{"compound": "ordered RbI0.8Br0.2", "space_group": "I4/mmm, no. 139", "method": "HSE", "theoretical direct band gap [eV]": 4.88, "theoretical band gap including spin-orbit coupling [eV]": 4.54, "theoretical lowest direct energy gap with spin–orbit effects [eV]": 4.54}
{"compound": "Rh4Ni5Co2", "space_group": "C2/m, no. 12", "method": "r²SCAN", "Co 3d contribution to N(EF) in states per eV per Co atom": 0.86, "Ni 3d contribution to N(EF) in states per eV per Ni atom": 0.73, "Rh 4d contribution to N(EF) in states per eV per Rh atom": 0.76}